According to PBEsol on rescaled r²SCAN geometries, (001) cleavage through a layer of substitutional B on Si sites in MoSi2 in I4/mmm, No. 139 (C11b structure with 2.44 B atoms per nm² (equivalently 1 per 4 2D primitive cells), neutral cell, separation between planes 1.33 Å apart, both cleavage faces terminated by Si) (remark: not checked against measurements; may be of another magnetic state) has a segregation energy per B atom from the bulk to the relaxed fracture surface (negative for an embrittler) of -1.02 eV, a relative change in relaxed work of separation with respect to the pure crystal of -7.6 % and a relaxed work of separation W_sep (both surfaces combined) of 4.87 J m-2.